DFT results

According to DFT (PBEsol), In2GaAl2N5 in I-4m2 has a computed smallest direct gap of 1.010 eV.